Calculated properties

We ran PBEsol on triclinic AgAu₃Hg₂O₈ (P1̄) and found that its energy relative to the composition-weighted average of Ag₂HgO₄ and Au₂HgO₄ in their I41/a forms is -3.654 meV per atom.